First-principles data

We ran rev-vdW-DF2 on Pt(CH3)3Cp adsorbed on Si-terminated PtSi(011) (axes b < a < c) precovered with 3.8 N(CH3)2 per nm² (in-plane cell area 1.58 nm²) and found that its longest Pt-C bond length in the adsorbate is 2.35 angstrom and its longest intra-adsorbate C-C bond length is 1.44 angstrom.